DFT results

We ran DFT (r2SCAN) on V5MoSi2 (P-4m2) and found that its cell volume per atom is 13.1 Å3/atom.
When Ti3MoCo2 (Fmm2) is calculated with PET-OMat-S (machine-learned potential), the frequency of the lowest Γ-point optical mode (negative values denote imaginary frequencies) is 114.9 cm^-1.
We ran DFT (r2SCAN) on CaCd2C3N6 (C2/m) and found that its mean separation ⟨d⟩ between cadmium and its 6 closest neighbors is 2.386 Å and its mean separation ⟨d⟩ between calcium and its 6 closest neighbors is 2.446 Å.
We ran DFT-PBEsol on Cs3KCu3Ag (Pmm2) and found that its highest Γ-point phonon frequency of the simulation cell is 242.4 cm^-1 and its mixing energy relative to Cs4Cu3Ag and K4Cu3Ag in the Pmm2 structure is 8.226 meV/atom.